compound  space group  case  theory  remark  result
C6H6 on CsCl-structured RuSi(110), mixed Ru/Si termination  -  -  RPBE//rev-vdW-DF2  the same calculation in rev-vdW-DF2 missed its lab check  adsorption energy (negative if bound) 0.68 eV; formation energy (against CH4(g) and H2(g)) 7.68 eV
Si dangling bond (backed by two N and one O) with added F near the interface of Si4O5N2 on Si(001)  -  d_int = 4.1 Å (in a-Si4O5N2, from interface #1)  HISS  one site in one model; the site was built around H, so may be tight; a lower structure may be missing; not checked against measurements  binding energy (positive if bound) relative to a free F atom (charge 0 before and after) 5.60 eV; binding energy (positive if bound) relative to a free F atom (Fermi level at the VBM of Si) 5.55 eV; binding energy (positive if bound) relative to a free F atom (Fermi level at mid-gap of Si) 5.60 eV; binding energy (positive if bound) relative to a free F atom (Fermi level at the CBM of Si) 5.60 eV
reaction Ti(N(CH3)2)3(Cp)* → Ti(N(CH3)2)3* + (Cp)* on Al-terminated γ-TiAl(110)  -  -  harmonic transition-state theory on rev-vdW-DF2  this method missed its lab check on barriers; no saddle, and the path may rise further  log10 of the forward rate constant in s⁻¹ (200 °C) 5.7; log10 of the forward rate constant in s⁻¹ (300 °C) 6.9; log10 of the forward rate constant in s⁻¹ (400 °C) 7.7; log10 of the backward rate constant in s⁻¹ (300 °C, per site at unit coverages) -2.5; log10 of the reaction probability per collision from the gas (300 °C) -4.9
underdense amorphous InGaZnO4 of density 5.24 g/cm³  -  In atom (bonded to 6 O; 3.84 Å from the defect) at an O vacancy holding one H (charge +1; as H on metal; the missing O was bonded to 2 In, 1 Ga and 1 Zn; nearest metals Ga at 1.8 Å, Zn at 2.0 Å, In at 2.5 Å, In at 3.1 Å and In at 3.7 Å)  r2SCAN  such values missed their lab check, which had only other elements; a learned potential made the glass; the sign means little, as η is near 1  quadrupole coupling C_Q of ¹¹⁵In 220 MHz; field-gradient asymmetry η 0.94
the gas-phase dissociative ionization e⁻ + W(CF3)F5 → WF5 + CF3⁺ + 2 e⁻  -  -  PBE0-D3(BJ)//ωB97X-D3(BJ)  not checked against measurements  thermochemical threshold energy at 0 K 10.76 eV
the gas-phase reaction SbH2(OiPr) → SbH2 + OiPr  -  -  a collision-limit estimate on ωB97M-V//PBE0-D3(BJ)  not checked against measurements  log10 of an upper bound on the high-pressure rate constant in s⁻¹ (200 °C) -11.3; log10 of an upper bound on the high-pressure rate constant in s⁻¹ (300 °C) -6.1; log10 of an upper bound on the high-pressure rate constant in s⁻¹ (400 °C) -2.5
amorphous In-Zn oxide (In:Zn = 5:1)  -  O atom (bonded to 3 In; 3.54 Å from the defect) at interstitial H (charge -1; as H on metal; nearest metals In at 2.0 Å, In at 2.0 Å, In at 2.7 Å, In at 3.1 Å and In at 3.2 Å)  r2SCAN  not checked against measurements; a learned potential made the glass; usually not the lowest form at this charge; includes a lasting rearrangement of the glass; without the cell's charged background, about 0.2 eV higher per unit of positive charge; with the core hole its sign may differ  initial-state O 1s binding-energy shift (relative to its element's mean in the defect-free film) -0.14 eV; initial-state O 1s binding-energy shift (relative to the same atom without the defect) 0.21 eV
RuCl2 + H → RuCl + HCl reaction with all species adsorbed on Ru(0001)  -  -  optB88-vdW//rev-vdW-DF2  this method puts whole depositions too far uphill  reaction energy (each species adsorbed separately) 1.63 eV
3C-SiC  F-43m, #216  silver substituting for silicon, neutral defect with 3 unpaired electrons, concentration 1 × 10²⁰ cm⁻³  r2SCAN + T-matrix and Boltzmann transport  this method missed its lab check; leaves out scattering by the defect's spin or reorientation; may not be converged in the phonon mesh  lattice thermal conductivity at 200 K 265 W/(m K); lattice thermal conductivity at 400 K 167 W/(m K); lattice thermal conductivity at 600 K 123 W/(m K)
aluminum nitride AlN  P63mc, #186  ordered substitutional alloy with Zn occupying 1/8 of the Al sites, WZ structure, P3m1 Al7ZnN8 cell, charge state q = 0, (10-10)[-12-10] shear loading, other σij = 0  r2SCAN  -  true shear stress (at 1.4% shear strain) 1.30 GPa; true shear stress (at 3.5% shear strain) 3.23 GPa; true shear stress (at 7% shear strain) 6.63 GPa; true shear stress (at 10.5% shear strain) 10.0 GPa; true shear stress (at 14% shear strain) 13.0 GPa; true shear stress (at 17.5% shear strain) 15.3 GPa
OH-terminated amorphous SiO2 (4.1 OH nm⁻²)  -  etch step (*O)Si(OH)3 + H2O(g) → *OH + Si(OH)4(g) (H2O breaking the last Si-O back bond; once the site has reacted with 2 H2O), initial coordination shell of the reacting Si: 4 O at 1.61, 1.61, 1.63 and 1.65 Å, scissile bond 1.63 Å, supercell area 1.45 nm²  HSE06-D3(BJ)//r2SCAN+rVV10 with a ωB97M-V cluster correction  r2SCAN+rVV10 missed its lab check on barriers; one patch of a glass that a learned potential made; one site of one small amorphous model; the surface is metastable, as it has a lower form  activation barrier (from the adsorbed state) 1.68 eV; transition-state energy (relative to the separated reactants) 1.02 eV; reverse barrier (from the adsorbed products) 1.45 eV
aminated (001) surface of monoclinic HfO2 with 3.8 bridging NH2 and 3.8 bridging OH groups per nm²  -  surface N atom (bonded to 2 H and 2 Hf; level with the surface's top heavy atom; one of 4 alike)  PBEsol ΔSCF on r2SCAN+rVV10 geometries  its lab check passed, but had no case like this; the surface is metastable, as it has a lower form  core-level N 1s binding energy (from the vacuum level, calibrated to one measured line) 402.22 eV
a 5-layer stack of MoS2 in AbA CaC BcB AbA BaB stacking  -  sites lettered from the bottom, anions in capitals  rev-vdW-DF2 with spin-orbit coupling  not checked against measurements  valence band maximum relative to the vacuum above (at Γ) -5.430 eV; share of the valence band maximum on layer 1 from the bottom 18 %; share of the valence band maximum on layer 2 from the bottom 47 %; share of the valence band maximum on layer 3 from the bottom 28 %; share of the valence band maximum on layer 4 from the bottom 7 %; share of the valence band maximum on layer 5 from the bottom 1 %
the gas-phase dissociative electron attachment e⁻ + nBuSH → CH3CH2CH2CHSH + H⁻  -  parent molecule: 1-butanethiol  B2GP-PLYP-D3(BJ)//ωB97X-D3(BJ)  not checked against measurements  thermochemical threshold energy at 0 K 3.37 eV
non-crystalline In–Ga–Zn oxide with [In]:[Ga]:[Zn] = 4:1:1  -  O atom (bonded to 3 In and 1 Zn; 2.96 Å from the defect) at an O vacancy holding one H (charge +1; as H on metal; the missing O was bonded to 2 In, 1 Ga and 1 Zn; nearest metals Ga at 2.0 Å, Zn at 2.2 Å, In at 2.4 Å, In at 2.6 Å and In at 2.8 Å)  r2SCAN  such values missed their lab check; a learned potential made the glass  quadrupole coupling C_Q of ¹⁷O -1.94 MHz; field-gradient asymmetry η 0.88
amorphous Ta2O5 with 4.7 OH per nm²  -  reaction O-H* + HfCl4 → O-HfCl3* + HCl at a full inhibitor layer of (dimethylamino)trimethylsilane (bound by SiMe3(NMe2) + H* → SiC3H9* + C2H7N; 3.9 per nm²), 1.27 nm² cell  r2SCAN+rVV10  an unconfirmed saddle; one patch of a glass that a learned potential made; the slab has a lower form  Bader charge of the reacting O atom at the transition state -1.32 e; Bader charge of the reacting H atom at the transition state 0.45 e; Bader charge of the reacting Hf atom at the transition state 2.56 e; Bader charge of the reacting Cl atom at the transition state -0.47 e
an O vacancy holding two H in amorphous Ga2O3  -  mean over sites  HSE06 (relaxed in HSE06) + transition-state theory with r2SCAN prefactors  a learned potential made the glass; not checked against measurements  log10 of the lowest-barrier hop's rate per second (charge 0, from two H on metals to H2, at 100 °C) -5.3; log10 of the lowest-barrier hop's rate per second (charge 0, from two H on metals to H2, at 250 °C) -0.1; log10 of the lowest-barrier hop's rate per second (charge 0, from two H on metals to H2, at 400 °C) 2.9
B(OH)2⁻ + OH channel of dissociative attachment to B(OH)3 in the gas phase  -  -  B2GP-PLYP-D3(BJ)//ωB97X-D3(BJ)  not checked against measurements  thermochemical threshold energy at 0 K 5.83 eV
gaseous TiI2  -  name: titanium diiodide  binary-encounter-Bethe (BEB) theory on Hartree-Fock orbitals with an ωB97M-V threshold  not checked against measurements; Hartree-Fock's electronic state may differ from DFT's  electron-impact ionization rate coefficient (Maxwellian electrons, kT = 2 eV) 1.6e-15 m³/s; electron-impact ionization rate coefficient (Maxwellian electrons, kT = 3 eV) 9.2e-15 m³/s; electron-impact ionization rate coefficient (Maxwellian electrons, kT = 5 eV) 4.3e-14 m³/s; electron-impact ionization rate coefficient (Maxwellian electrons, kT = 10 eV) 1.6e-13 m³/s
beta-Si3N4  P63/m  Ta on Si's site, net spin 0 μB at charge -1 and 1 μB at charge -2  DD-r2SCAN  the spin is unsure; such values missed their lab check  vertical emission energy if radiative (electron capture at charge -1) 0.47 eV; vertical photoionization energy (electron release from charge -2) 2.06 eV; vertical emission energy if radiative (hole capture at charge -2) 4.89 eV; vertical photoionization energy (hole release from charge -1) 6.48 eV
acac adsorbed on Rh(111)  -  acac: acetylacetonate  rev-vdW-DF2  this method missed its lab check  formation energy (against CH4(g), H2O(g) and H2(g)) 4.12 eV
S at the fcc Cu Σ5 (210)[001] symmetric tilt GB  -  solute coverage of one atom per 0.86 nm²  r2SCAN  not checked against measurements  free-surface segregation energy from a substitutional site in bulk Cu (negative if bound) (solute at its most stable site on either fracture surface) -2.64 eV
the reaction Al(acac)(CH3)2* → Al(CH3)2* + acac* on Al/Sc-terminated Al3Sc(111)  -  acac: acetylacetonate  rev-vdW-DF2  an earlier saddle may be higher  Al-O distance in the transition state (breaking bond) 2.56 Å; magnitude of the transition state's imaginary frequency (rigid slab) 55 cm-1; net Bader charge on the adsorbate in the transition state -2.46 e; zero-point correction to the forward barrier -0.02 eV
single zinc solute atom on a substitutional site 2.2 Å below the (111) surface of iridium  -  -  r2SCAN+rVV10 on rescaled rev-vdW-DF2 geometries  the same calculation in rev-vdW-DF2 missed its lab check on pure metals  substitution energy (Zn taken from solid Zn, Ir returned to solid Ir) -0.43 eV; segregation energy (from the like site 4.4 Å deep, negative if this site is favored) -0.48 eV
amorphous In-Zn mixed oxide with a molar In-to-Zn ratio of 1:3  -  Zn atom (bonded to 4 O; 2.79 Å from the defect) at interstitial H (charge -1; as H on metal; nearest metals Zn at 1.7 Å, Zn at 1.7 Å, In at 2.6 Å, Zn at 2.8 Å and Zn at 3.0 Å)  r2SCAN  not checked against measurements; a learned potential made the glass; usually not the lowest form at this charge; includes a lasting rearrangement of the glass; without the cell's charged background, about 0.2 eV higher per unit of positive charge; with the core hole its sign may differ  initial-state Zn 1s binding-energy shift (relative to its element's mean in the defect-free film) 0.11 eV; initial-state Zn 1s binding-energy shift (relative to the same atom without the defect) -0.09 eV
C  Fd-3m  Hg on C's site, net spin 3 μB at charge +1 and 2 μB at charge 0  DD-r2SCAN  the spin is unsure; such values missed their lab check  vertical emission energy if radiative (electron capture at charge +1) 3.53 eV; vertical photoionization energy (electron release from charge 0) 3.82 eV; vertical emission energy if radiative (hole capture at charge 0) 1.76 eV; vertical photoionization energy (hole release from charge +1) 2.06 eV
NiAl (CsCl structure) Σ3 (111)[1-10] STGB containing Mn substituted for Al  -  segregant areal density 1.76 nm^-2  PBEsol + Landauer transport  the same calculation in r2SCAN missed its lab check on pure metals' clean boundaries; what a magnetic solute adds depends strongly on the functional; may not be converged  specific resistance added to the clean boundary's 0.144 fΩ m²; specific resistance 0.823 fΩ m²; mean electron reflection probability 47.2 %; Landauer conductance per area 0.5728 ×10¹⁵ S/m²
gaseous ZrH2  -  name: zirconium dihydride  CCSD(T)//ωB97X-D3(BJ)  not checked against measurements  vertical ionization energy 7.02 eV; adiabatic ionization energy 6.97 eV; adiabatic electron affinity 0.86 eV; anion vertical detachment energy 0.88 eV
the gas-phase reaction HF + cyclo[CH2SiH2CH2SiH2] → CH3SiH2CH2SiH2F  -  second reactant: a molecular model of a carbosilane ring of two Si; surface modeled: a low-k organosilicate  ωB97X-D3(BJ)  -  activation entropy at 298 K and 1 bar (from separated reactants, singlet path) -133.6 J/(mol K); zero-point contribution to the activation enthalpy (from separated reactants, singlet path) -0.5 kJ/mol
Ge(100) slab with N surface coverage of 3.1 atoms per square nanometre, built from the bare p(2×2) surface with buckled dimers  -  1.28 nm^2 surface supercell  r2SCAN+rVV10  a rebuilt layer, which a real surface needn't reach  number of broken back bonds in the cell 7
polar orthorhombic (Pca21) HfO2 with Sc on 12.5% of the cation sites and compensating vacancies on 3.12% of the O sites  -  stress-free, one quasi-random Hf28Sc4O62 cell, uniform polarization reversal through the tetragonal structure  HSE06 on r2SCAN+rVV10 geometries  not checked against measurements  switching barrier 56.9 meV per formula unit
non-crystalline In–Ga–Zn oxide with [In]:[Ga]:[Zn] = 3:1:2  -  O atom (of a hydroxyl; neighbours Zn at 2.14 Å (which has 5 O), In at 2.15 Å (6 O), In at 2.57 Å (6 O); H at 0.979 Å; 0.98 Å from the defect) at interstitial H (charge +1; as a hydroxyl; nearest metals Zn at 2.4 Å, In at 2.5 Å, In at 2.7 Å, Ga at 3.0 Å and In at 3.0 Å)  HSE06 on r2SCAN geometries  such values missed their lab check; a learned potential made the glass  quadrupole coupling C_Q of ¹⁷O -5.19 MHz; field-gradient asymmetry η 0.30